NaSc2ZrO2N2 in R-3m by PBEsol => magnetization M 0.00 μB per atom
orthorhombic PtSiS in No. 61 by HSE06 => highest principal lattice thermal conductivity at 300 K from the Peierls–Boltzmann equation with the HSE06 hybrid functional 35.18 W/m·K
Sc2SbBr2 in P-3m1 by r²SCAN => cell volume per atom 27.7 Å^3/atom
cubic Al8SiSb6Te in No. 216 by r²SCAN => magnetization M 0.00 μB per atom